compound & system & functional & remark & result \\
\hline
amorphous In-Ga-Zn oxide (In:Ga:Zn = 1:3:6) & O atom (bonded to 1 In, 1 Ga and 2 Zn; 2.97 Å from the defect) at interstitial H (charge -1; as H on metal; nearest metals Zn at 1.7 Å, In at 1.9 Å, Zn at 2.8 Å, Zn at 2.9 Å and Zn at 3.2 Å) & LAK on r2SCAN geometries & such values missed their lab check; a learned potential made the glass; usually not the lowest form at this charge & ¹⁷O QCC (C_Q) -1.99 MHz \\
amorphous ternary oxide containing indium and zinc in a mole ratio of 5 to 1 & O atom (bonded to 4 In at 2.12 to 2.36 Å), defect-free quenched configuration #1 & r2SCAN meta-GGA & such values missed their lab check; a learned potential made the glass & ¹⁷O QCC (C_Q) 2.85 MHz; EFG asymmetry parameter η 0.68 \\